First-principles data

elementary step SiCl₄* → SiCl₃* + Cl* on RuSi(110) (CsCl structure, Ru/Si termination) precovered with 14.4 Si nm⁻², 0.97 nm² of surface per periodic cell
functional: optB88-vdW//rev-vdW-DF2
remark: the same calculation in rev-vdW-DF2 missed its lab check on clean surfaces' barriers; DFT didn't follow the whole path; the clean surface's value is doubtful; it binds differently on the clean surface
transition-state energy relative to that on the clean surface, both referenced to the gas phase: 0.07 eV

clean W-terminated WC(0001) surface with an adsorbed Mn_3 cluster, lowest-energy structure found, unreacted with the surface
functional: RPBE
remark: the same calculation in r2SCAN+rVV10 missed its lab check
binding energy per atom relative to isolated adatoms (positive = bound): 0.32 eV
detachment energy of one atom to an isolated adatom: 0.78 eV
E_b = (E_slab + n E_atom − E_cluster/slab)/n: 2.88 eV